PBEsol gives tetragonal SnMg2SiN4 (#121) (-1.5% [100] uniaxial strain) a static relative permittivity of 10. optB88-vdW gives monoclinic Y4PSbBi2 (#10) a calculated band gap of 0.0 eV.